[PET-OMat-S (machine-learned potential)] orthorhombic CaLaPt2Si4 (Amm2): incompressibility = 104 GPa
[rev-vdW-DF2] CaBi2S4 (R-3m): incompressibility = 38 GPa
[DFT (PBEsol)] monoclinic PtCoSn (C2/m): incompressibility = 180 GPa
[DFT (PBEsol)] tetragonal Y2CuZn4Ga3 (P-4m2): incompressibility = 93 GPa
[MACE-MPA-0 (machine-learned potential)] orthorhombic Mg3MnO4 (Pmmm): incompressibility = 138 GPa
[DFT (PBEsol)] tetragonal BaCoRhP2 (I-4m2): incompressibility = 95 GPa
[DFT (PBEsol)] tetragonal Ba5Bi2OSe (P4/mmm): incompressibility = 36 GPa
[MACE-MPA-0 (machine-learned potential)] orthorhombic Hf2TaVGe2 (Immm): incompressibility = 167 GPa
[DFT (r2SCAN)] tetragonal Sc4PSe3 (I4/mmm), on the lattice of Sc4AsSe3: incompressibility = 81 GPa
[SevenNet-0+D3(BJ) (machine-learned potential)] monoclinic AsSeF (P2_1): incompressibility = 10 GPa
[vdW-DF-cx] PoBiBr (P3m1): incompressibility = 33 GPa
[rVV10] C3H3BrN2O3 (P21/m): incompressibility = 14 GPa
[MACE-MPA-0 (machine-learned potential)] PtPd2Zn6 (C2/m): incompressibility = 111 GPa
[DFT (r2SCAN)] tetragonal La2Rh4PtBi3 (P-4m2): incompressibility = 111 GPa
[MACE-MPA-0 (machine-learned potential)] rhombohedral WPt3 (R-3m): incompressibility = 267 GPa
[DFT (PBEsol)] MnFeCoPd (I-4m2) (remark: not the ground state): incompressibility = 183 GPa